| Compound | Symmetry | System | Functional | Remark | Result |
|---|---|---|---|---|---|
| cubic tantalum carbide (TaC) | Fm-3m | freestanding nanowire (growth direction [111], diameter 0.43 nm), 10-atom Ta5C5 repeat unit, axial transport at 300 K | r2SCAN | not checked against measurements; partly reconstructed from the ideal cut; magnetic here, unlike the bulk, perhaps spuriously; another spin state competes; a lower magnetic state may have been missed | ballistic conductance (Fermi level shifted by -0.2 eV) 0.995 G₀; ballistic conductance (Fermi level shifted by -0.1 eV) 0.993 G₀; ballistic conductance (Fermi level shifted by +0.1 eV) 0.997 G₀; ballistic conductance (Fermi level shifted by +0.2 eV) 0.977 G₀ |
| hexagonal Al3Ir intermetallic | P6_3/mmc | freestanding nanowire (growth direction [10-10], diameter 0.46 nm), 8-atom Al6Ir2 repeat unit, axial transport at 300 K | PBEsol on rescaled r2SCAN geometries | not checked against measurements; partly reconstructed from the ideal cut | ballistic conductance 3.34 G₀; ballistic conductance per cross-sectional area 1.57 ×10¹⁵ S/m²; ratio to the bulk's ballistic conductance per area 5.92; ratio to the bulk's conductivity (at the same constant relaxation time) 5.55; share of the ballistic conductance in the majority spin channel 58 % |